hydroxylated α-Al2O3(0001), with 15.3 bridging OH per nm², surface O atom (bonded to 2 Al, and to Al of the adsorbate; 0.1 Å below the adsorbate-free surface's top heavy atom; one of 2 alike) beside the adsorbed product of the step O-H* + O-AlMe(OiPr)* → (O)2Al(OiPr)* + CH4 (earlier: AlMe2(OiPr) monomer binds at O-H and loses Me as CH4), coverage 0.73 per nm²; r²SCAN+rVV10 (remark: the product may have lower forms); min. O-Al bond distance: 1.78 angstrom; maximum bond distance r_max(O–Al): 1.87 angstrom; length of the O-Al bond to the adsorbed species: 1.72 angstrom